At the r²SCAN level, MgSn2Zn4O7 (magnesium tin zinc oxide) [R3m, No. 160] shows a formation energy per atom of -1.53 eV/atom.
At the r²SCAN level, Rb3CuI2 (rubidium copper iodide) [Immm, No. 71] (using the Rb3AuI2 cell parameters) shows a min. optical phonon freq. at Γ (imag. as negative) of 35.59 cm^-1.
At the optB86b-vdW level, intermetallic TaRe3 [P4/nmm, No. 129] shows an average DOS within approximately ±0.2 eV of the Fermi level of 0.753 states/eV per atom.
According to r2SCAN+D3(BJ), Sr2SeH2 [I4/mmm, No. 139] (sheared by +6.75% between the [110] and [001] axes) has a calculated smallest valence-to-conduction band gap at the same k-point of 2.820 eV.
According to HSE, Pt4SiP [R-3m, No. 166] has a calculated E_gap of 0.00 eV.
At the DD-RSH-CAM level, Ge2ZrTiO8 [Cmm2, No. 35] shows a calculated E_gap of 4.98 eV.
At the LDA (VWN) level, intermetallic Ti3CoRh2 [P4/mmm, No. 123] (remark: doubtful) shows a net spin moment of 0.00 μB per atom.
At the r²SCAN level, intermetallic VCu2 [Immm, No. 71] shows a bulk modulus B of 183 GPa.
At the PET-OMAD-S (machine-learned potential) level, In2Ga3As4Sb [R3m] (-2% biaxial strain in the (0001) plane) shows an elastic strain energy of 7.072 meV per atom and a mean in-plane stress σ_∥ (positive = tensile) of -2.251 GPa.
According to r²SCAN, Sc6AlFeO2 [Fm-3m] has a calculated density of 3.833 g/cc, an average nearest-neighbor distance ⟨d_NN⟩ of 2.365 angstrom, a lattice parameter a of 8.735 angstrom, an average distance from Al to its 12 nearest neighbors of 3.088 angstrom and an average distance from Fe to its 12 nearest neighbors of 3.088 angstrom.
At the GGA-PBEsol level, ZnMgSeTe [Cc, No. 9] shows a directionally averaged hole effective mass (harmonic mean) of 0.343 mₑ, a G_Hill of 18.06 GPa, an E_Hill of 48.18 GPa, a ν_H of 0.334 and a polycrystalline longitudinal elastic wave velocity v_l of 4.005 km/s.
According to GGA-PBEsol, ScZn3InO6 [R3m] (remark: doubtful) has a static ε_r of 21.4.
According to r²SCAN, intermetallic TiNbRh4Al2 [Pmm2, No. 25] has a formation energy per atom of -0.68 eV/atom.
At the GGA-PBEsol level, monoclinic Cu2SiS3 [Cc, No. 9] (+3.6% uniaxial deformation along [001], cell otherwise fixed) (remark: without LO-TO splitting) shows an ω_max(Γ) of 525 cm^-1.
According to GGA-PBEsol, PbSi3CGe3 [Amm2, No. 38] has a min. optical phonon freq. at Γ (imag. as negative) of 34.27 cm^-1.
At the SCAN level, beryllium [P63/mmc, No. 194] shows an average DOS within approximately ±0.4 eV of the Fermi level of 0.059 states/eV per atom.